- Si atom adsorbed on the Si termination of MnP-type RhSi(011), ideal cut, lowest-energy termination: PBEsol + transition-state theory with r2SCAN vibrations (remark: the same calculation in r2SCAN missed its lab check on pure metals' adatoms) log10[D$_{d}$ (cm²/s)] along [100] at T = 300 °C -14.5, log10(δD_s / cm³ s⁻¹) at 100 °C along [100], stoichiometric crystal -35.6, log10(δD_s / cm³ s⁻¹) at 300 °C along [100], stoichiometric crystal -26.4, log10(δD_s / cm³ s⁻¹) at 400 °C along [100], stoichiometric crystal -23.9